## monoclinic TaPt2SSe5 (Cm, no. 8), neutral vacancy on the Pt sublattice (next to 1 S and 5 Se), 36-atom simulation cell
HSE06+D3(BJ) results
DOS near EF (about ±0.4 eV): 0.165 states/eV per atom

## L12 Au3Cu, substitutional Ta impurity at the Au site, site fraction 1/24
DFT-HSE06 results
DOS near EF (about ±0.4 eV): 0.306 states/eV per atom

## TaPt2Pd (Pmmn), Hf substituting for Ta, 1 in 8
OFR2 results
DOS near EF (about ±0.4 eV): 0.467 states/eV per atom

## gamma-TiAl (P4/mmm, no. 123), substitutional Ag impurity at the Ti site, site fraction 1/16
optB88-vdW results
DOS near EF (about ±0.4 eV): 0.856 states/eV per atom

## hexagonal BaY3Ru (P63/mmc, no. 194), neutral vacancy on the Y sublattice, 30-atom simulation cell
DFT-r2SCAN results
DOS near EF (about ±0.4 eV): 0.926 states/eV per atom

## Cu2HgSnSeTe3 (Cm), S substituting for Se, 1 in 4
DFT-PBEsol results
DOS near EF (about ±0.4 eV): 0.156 states/eV per atom

## trigonal Y3Sb2S (P-3m1, no. 164)
N12 results
DOS near EF (about ±0.4 eV): 0.310 states/eV per atom

## A15 Nb3Pt (Pm-3n, no. 223), substitutional Ni impurity at the Pt site, site fraction 1/8
HSEsol results
DOS near EF (about ±0.4 eV): 0.829 states/eV per atom

## orthorhombic Zr3Ti4As4 (Immm, no. 71)
DFT-r2SCAN results
DOS near EF (about ±0.4 eV): 0.611 states/eV per atom

## monoclinic Ni5Cu6 (C2/m, no. 12)
DFT-r2SCAN results
DOS near EF (about ±0.4 eV): 1.117 states/eV per atom

## rhombohedral Sc2ZnAl3 (R-3m, no. 166)
DFT-PBEsol results
DOS near EF (about ±0.4 eV): 0.682 states/eV per atom

## orthorhombic YbCuSb (Cmc21, no. 36), substitutional As impurity at the Sb site, site fraction 1/8
BEEF-vdW results
remark: doubtful: the cells may differ in a second way, such as a distortion that only some of them made, so their differences needn't come from the stated change
DOS near EF (about ±0.4 eV): 0.084 states/eV per atom

## CsCl-type CoGa
DFT-r2SCAN results
DOS near EF (about ±0.4 eV): 0.587 states/eV per atom

## trigonal Hf6CN (P-31c, no. 163)
vdW-DF3-opt2 results
DOS near EF (about ±0.4 eV): 0.755 states/eV per atom

## monoclinic Sn3Ge3Si (Cm, no. 8)
DFT-PBEsol results
DOS near EF (about ±0.4 eV): 0.116 states/eV per atom

## Hf2ZrNi (P4/mmm), Ta substituting for Hf, 1 in 16
DFT-PBEsol results
DOS near EF (about ±0.4 eV): 0.896 states/eV per atom

## NbW2S3Te3 (Cm), N substituting for S (site 2 of 3), 1 in 9
DFT-HSE06 results
DOS near EF (about ±0.4 eV): 0.291 states/eV per atom

## trigonal TiNi2Si6 (P-3m1, no. 164), neutral vacancy on the Ni sublattice, 36-atom simulation cell
DFT-PBEsol results
DOS near EF (about ±0.4 eV): 0.397 states/eV per atom

## CsCl-type FeAl, substitutional Hg impurity at the Al site, 25% Hg doping
vdW-DF-cx+SOC results
remark: doubtful: the result may owe much to the strain of another method's geometry
DOS near EF (about ±0.4 eV): 1.267 states/eV per atom
total magnetization of the cell: 4.274 Bohr magnetons
maximum local spin moment: 1.169 Bohr magnetons

## η-Ti3Cu3O, substitutional Al impurity at the Cu site (12-fold site), site fraction 1/12
DFT-PBEsol results
remark: doubtful: the average over energy may be far from the value at the Fermi level itself, and can even change the other way
DOS near EF (about ±0.4 eV): 0.863 states/eV per atom

## tetragonal Hf2Pt9Ga (P4/mmm, no. 123)
DFT-r2SCAN results
DOS near EF (about ±0.4 eV): 0.363 states/eV per atom

## tetragonal La2Cu3AuAs4 (P-4m2, no. 115), neutral vacancy on the As sublattice (site 1 of 3), 40-atom simulation cell
DFT-HSE06 results
DOS near EF (about ±0.4 eV): 0.155 states/eV per atom

## In5Ga2As2Sb5 (Cm), Mg substituting for In (site 3 of 5), 1 in 15
DFT-PBEsol results
DOS near EF (about ±0.4 eV): 0.136 states/eV per atom

## orthorhombic Fe4Co2PtNi9 (Pmmm, no. 47)
DFT-PBEsol results
DOS near EF (about ±0.4 eV): 0.822 states/eV per atom
spin polarization ratio near the Fermi energy: -53.21 %
modulus of rigidity (Hill average): 116.7 GPa
aggregate Young's modulus Y (VRH): 299.6 GPa
maximum local spin moment: 2.862 Bohr magnetons
polycrystalline Poisson's ratio ν (Hill average): 0.283

## tetragonal RhPt12In3 (P4/mmm, no. 123), neutral vacancy on the Pt sublattice (site 3 of 5), 32-atom simulation cell
DFT-PBEsol results
DOS near EF (about ±0.4 eV): 0.919 states/eV per atom

## hexagonal ScCo6Ge6 (P6/mmm, no. 191)
DFT-HSE06 results
DOS near EF (about ±0.4 eV): 0.282 states/eV per atom

## hexagonal Fe3GaSi2 (P6/mmm, no. 191), neutral Ga antisite on the Si site, 36-atom simulation cell
DFT-r2SCAN results
DOS near EF (about ±0.4 eV): 0.418 states/eV per atom
spin polarization ratio near the Fermi energy: -22.37 %
total magnetization of the cell: 30.9 Bohr magnetons
maximum local spin moment: 1.942 Bohr magnetons

## Magnéli phase Ti4O7, substitutional vanadium impurity at the Ti site (site 4 of 4), site fraction 1/16
DFT-PBEsol results
DOS near EF (about ±0.4 eV): 0.562 states/eV per atom
spin polarization ratio near the Fermi energy: 13.66 %
total magnetization of the cell: 3.873 Bohr magnetons
maximum local spin moment: 1.546 Bohr magnetons

## tetragonal Be12Fe (I4/mmm, no. 139), neutral vacancy on the Fe sublattice, 52-atom simulation cell
DFT-r2SCAN results
DOS near EF (about ±0.4 eV): 0.169 states/eV per atom

## trigonal Ti5NbAl2C4 (P3m1, no. 156), neutral vacancy on the Nb sublattice, 48-atom simulation cell
r2SCAN+SOC results
DOS near EF (about ±0.4 eV): 0.334 states/eV per atom

## tetragonal Mn6GeSi (P4/mmm, no. 123), neutral Ge antisite on the Mn site (next to 8 Mn and 4 Si), 32-atom simulation cell
DFT-r2SCAN results
remark: doubtful: the cells may be in different spin or electronic states, so their differences needn't come from the stated change
DOS near EF (about ±0.4 eV): 0.633 states/eV per atom
spin polarization ratio near the Fermi energy: -35.11 %
total magnetization of the cell: 60.25 Bohr magnetons
maximum local spin moment: 3.459 Bohr magnetons

## monoclinic Ca2Mg9La (C2/m, no. 12), substitutional Cu impurity at the Mg site (site 3 of 3), site fraction 1/27
SOGGA11 results
DOS near EF (about ±0.4 eV): 0.672 states/eV per atom